Simulation summary

[HSE06 hybrid DFT] Ag1 O3 Te1 (P21/m, No. 11), bromine-on-tellurium substitution (Br_Te) (6-fold site), 1 in 8: calculated gap between filled and empty levels = 1.499 eV, net spin moment of the cell = 1 μB, largest spin moment on one atom = 0.423 μB
[HSE06 hybrid DFT] As1 Cd2 Sb3 Sn2 (C2, No. 5), silver-on-cadmium substitution (Ag_Cd), 1 in 8: calculated gap between filled and empty levels = 0.000 eV
[MS-PBEl] zinc blende mercury telluride, cobalt-on-mercury substitution (Co_Hg), 1 in 16: calculated gap between filled and empty levels = 0.000 eV
[DFT (PBEsol)] lithium thiophosphate (Li3PS4) (Pmn21, No. 31), chlorine-on-sulfur substitution (Cl_S) (site 1 of 3), 1 in 16: calculated gap between filled and empty levels = 0.532 eV